Simulation summary

Q: What does r2SCAN+rVV10 with HSE06 band edges give for lanthanum on the indium site in ordered In0.75Al0.25As in P-43m (alloy with ordered site occupancies)?
A: The only thermodynamically stable charge state is 0.00 e.

Task: estimate the r2SCAN result for the fcc Ir(111)/Cl/fcc Ir(111) junction with 12.1 Cl atoms per nm² (layers listed bottom-up, with close-packed rows aligned and the two leads in twin orientation) (remark: this method missed its lab check; an idealized interface; a small or negative work is unsure).
Answer: separation energy per unit area at the weakest plane 0.05 J/m^2

Q: What does r2SCAN+rVV10 give for the etch step (*Si)2(*SiH)SiF + HF(g) + H2O(g) → (*Si)(*SiH)SiF2 + *SiH + H2O(g) (HF breaking the Si-Si back bond, with H2O as the proton's relay; biaxially strained by +2%) on Si(100)-(2×1):H with one H per dimer atom (1.23 nm² surface cell) (remark: the saddle covers only part of the step; so low a frequency is only rough)?
A: The lower bound for the imaginary wavenumber at the transition state is 119 cm-1.

Q: What does r2SCAN+rVV10 give for initially clean Ru(0001) after adsorption of 11.9 S atoms per nm² (0.76 nm² surface cell) (remark: a rebuilt layer, which a real surface needn't reach; from a provisional projection)?
A: The mean ICOHP before the modification step for the back bonds to ruthenium that remain intact, at a lifted surface ruthenium atom bonded to 4 of the added sulfur atoms is -1.50 eV and the average ICOHP of the intact back bonds to Ru after modification, for a lifted surface Ru atom bonded to 4 added S is -0.63 eV.

Q: What does r2SCAN-D4/SMD//B3LYP-D4 give for the aqueous Sn(OH)3-OSn(OH)3 + F⁻ reaction (Sn–O cleavage, SnO2 cluster model) (3 additional explicit H₂O, etchant at 1 mol L⁻¹, path starting with binding of the new group at the metal center) (remark: this method missed its lab check; the change with temperature is unreliable; another path, with a much lower barrier, may be taken instead; the metal has fewer neighbors than in many solids, so may react far more easily than its film; the metal may hold too few waters; ωB97M-V's barriers on metals are below measured ones; forms with a further bridge, which can be much lower, were left out)?
A: The decadic logarithm of the Eyring–Polanyi rate per bond in s⁻¹ at 80 °C with etchant at 1 mol dm⁻³ is 6.9.

Q: What does HSE06-D3(BJ)//r2SCAN+rVV10 give for the reaction Sn* + F* + H(Me2amd)(g) → Sn(Me2amd)* + HF(g) (Me2amd = N,N'-dimethylacetamidinate) at a top Sn atom (originally bonded to 6 F) on SnF4(001) (1.65 nm² surface cell) (remark: not checked against measurements)?
A: The reaction energy ΔE for taking up the ligand is -0.80 eV.

Q: What does ωB97X-D3(BJ) give for the transition state of the gas-phase reaction HfCpCl3 + cyclo[OSiH2OSiH2OSiH2] → Hf(OSiH2OSiH2OSiH2(cyclo[CHCHCHCHCH]))Cl3 (singlet path; second reactant: a molecular model of a siloxane ring of three Si; surface modeled: silica)?
A: The bond-breaking Hf···C distance is 2.49 Å, the Mayer bond order for the Hf-C bond being cleaved is 0.85, the bond-breaking Si···O distance is 1.91 Å, the Mayer bond order for the Si-O bond being cleaved is 0.60, the interatomic distance R(Hf-O) of the incipient bond is 2.11 Å and the forming-bond Hf-O Mayer BO is 0.57.

Q: What does a collision-limit estimate on CCSD(T)//PBE0-D3(BJ) give for the gas-phase reaction LaCl3(SMe2) → LaCl3 + Me2S (remark: not checked against measurements)?
A: The upper-bound log10 k(p→∞) at 200 °C, with k in s⁻¹ is 6.6, the upper-bound log10 k(p→∞) at 300 °C, with k in s⁻¹ is 8.6 and the upper-bound log10 k(p→∞) at 400 °C, with k in s⁻¹ is 10.0.

Q: What does r2SCAN+rVV10 give for a free-standing (100) slab of nonpolar orthorhombic (Pbcn) Hf0.5Zr0.5O2 with 6 cation layers (indexing basis (a, b, c) = (4.9, 5.7, 5.2) Å, interleaved Hf and Zr planes, ε∥ = -1.5% (biaxial), both faces bare) (remark: not checked against measurements; it may have no barrier to the lower form; only metastable)?
A: The mean cation q_Bader (cation layer 1 from the higher-E_vac face) is 2.57 e, the mean cation q_Bader (cation layer 2 from the higher-E_vac face) is 2.65 e, the mean cation q_Bader (cation layer 3 from the higher-E_vac face) is 2.67 e, the mean cation q_Bader (cation layer 4 from the higher-E_vac face) is 2.68 e, the mean cation q_Bader (cation layer 5 from the higher-E_vac face) is 2.66 e and the mean cation q_Bader (cation layer 6 from the higher-E_vac face) is 2.56 e.

Task: estimate the HSE06 ΔSCF on r2SCAN geometries result for an In atom (with a share of the trapped electrons; neighbours O at 2.08, 2.10 and 2.11 Å; nearest metal In at 2.95 Å; 6.15 Å from the defect) at an O vacancy holding one H (charge -1; as H on metal; the missing O was bonded to 3 In; nearest metals In at 1.9 Å, In at 2.0 Å, In at 2.2 Å, Zn at 3.0 Å and In at 3.1 Å) in glassy InGaZnO4 (remark: not checked against measurements; a learned potential made the glass; it may ionize in a larger cell; metals trap two of the electrons, and in HSE06 such forms are almost never as stable as charge +1; without the cell's charged background, about 0.2 eV higher per unit of positive charge).
Answer: In 3d XPS binding energy shift vs. the mean over In atoms in the defect-free film -0.51 eV

Q: What does r2SCAN on r2SCAN+rVV10 geometries give for the reaction Si-O + H2O → Si-OH + H-O of one molecule with one Si-O bond in amorphous Hf2Si2O5N2 (at one 1.64 Å bond picked for a low transition state, with the attacked Si bonded to 3 O and 1 N, and the leaving O to 1 Si and 2 Hf at angles of 90° and 138° to the bond) (remark: barely checked against measurements; a learned potential made the glass; other bonds change too; probably about 0.2 eV too low, to judge by coupled cluster on molecules; the search is unsure in glasses with a metal; includes the molecule's move from another atom, where it may react more easily; the attacked bond doesn't fully break)?
A: The barrier height from the molecule's lowest-energy configuration adjacent to the bond is 0.70 eV.

Q: What does RPBE//rev-vdW-DF2 give for the reaction Mo(Cp)* → Mo(cyclo[CCHCHCHCH])* + H* on Mo(321)?
A: The reaction barrier measured from the adsorbed reactant is 0.54 eV.

Task: estimate the HSE06 result for iodine on the germanium site in zinc-blende Ge0.5Si0.5.
Answer: maximum stable charge state 2 e

Task: estimate the rev-vdW-DF2//r2SCAN+rVV10 result for the reaction [C2H3O2]* + MoCl5 → Cl* + [C2H3O2]MoCl4* at a full inhibitor layer of acetic acid (bound by AcOH → C2H3O2* + ½ H2; 5.6 per nm²) on clean (100) surface of TiN (1.78 nm² supercell) (remark: not checked against measurements; its electronic state is in doubt).
Answer: reaction energy with the products still adsorbed, referenced to the separated reactants -0.96 eV

Q: What does HSE06 give for tungsten at an interstitial site in c-BN (remark: a lower state may be missing; not converged with the cell's size; spin-orbit coupling matters here, and is left out; less sure for a partly filled d or f shell; the host's gap may be too narrow; this method missed its lab check)?
A: The (3+/2+) level relative to the valence band maximum is 1.48 eV, the (3+/2+) level's depth below the conduction band minimum is 4.31 eV, the (2+/+) level relative to the valence band maximum is 1.89 eV, the (2+/+) level's depth below the conduction band minimum is 3.90 eV, the (+/0) level relative to the valence band maximum is 2.42 eV and the (+/0) level's depth below the conduction band minimum is 3.37 eV.

Q: What does HSE06 ΔSCF on r2SCAN geometries give for tin on the hafnium site complexed with a native oxygen interstitial in monoclinic HfO2 in P2_1/c (charge +2, atom: O with 2 O at 1.46 to 1.51 Å and 2 Hf at 2.26 to 2.60 Å, part of the defect) (remark: such values missed their lab check)?
A: The ΔEB(O 1s) relative to the perfect-crystal O site average is 6.01 eV.